r2SCAN + spin-orbit coupling predicts that negative charge carriers (e⁻) in SnNa2O3 (C2/c, no. 15) has a Seebeck coefficient at 600 K (doping 1e+18 per cm³) of -449 μV/K, a Seebeck coefficient at 600 K (doping 1e+19 per cm³) of -256 μV/K and a Seebeck coefficient at 600 K (doping 1e+20 per cm³) of -96 μV/K.
r2SCAN + spin-orbit coupling predicts that p-type conduction in SiAsTe3 (R-3, no. 148) (remark: The undoped crystal's own electrons and holes change the coefficient by 10 μV/K or more up to 10¹⁸ per cm³ at 600 K and up to 10¹⁹ at 900 K, and the second set's often at heavier doping and lower temperature too. Those values hang on the gap, and on giving electrons and holes the same relaxation time. r2SCAN usually makes a gap too narrow. HSE06 gives these bands a gap of 0.89 eV) has a Seebeck coefficient at 600 K (doping 1e+18 per cm³) of 598 μV/K, a Seebeck coefficient at 600 K (doping 1e+19 per cm³) of 418 μV/K, a Seebeck coefficient at 600 K (doping 1e+20 per cm³) of 222 μV/K and a Seebeck coefficient at 600 K (doping 1e+21 per cm³) of 63 μV/K.
HSE06 + spin-orbit coupling gives p-type conduction in Ti3PtSr4O12 (P4/m, no. 83) a Seebeck coefficient at 600 K (doping 1e+18 per cm³) of 716 μV/K, a Seebeck coefficient at 600 K (doping 1e+19 per cm³) of 518 μV/K, a Seebeck coefficient at 600 K (doping 1e+20 per cm³) of 319 μV/K and a Seebeck coefficient at 600 K (doping 1e+21 per cm³) of 121 μV/K.
r2SCAN + spin-orbit coupling gives p-type conduction in In7Te10 (R32, no. 155) (remark: The undoped crystal's own electrons and holes change the coefficient by 10 μV/K or more up to 10¹⁸ per cm³ at 900 K, and the second set's often at heavier doping and lower temperature too. Those values hang on the gap, and on giving electrons and holes the same relaxation time. r2SCAN usually makes a gap too narrow. In the DFT code and without spin-orbit coupling, HSE06 gives these bands a gap of 1.72 eV) a Seebeck coefficient at 600 K (doping 1e+18 per cm³) of 648 μV/K, a Seebeck coefficient at 600 K (doping 1e+19 per cm³) of 450 μV/K, a Seebeck coefficient at 600 K (doping 1e+20 per cm³) of 251 μV/K and a Seebeck coefficient at 600 K (doping 1e+21 per cm³) of 36 μV/K.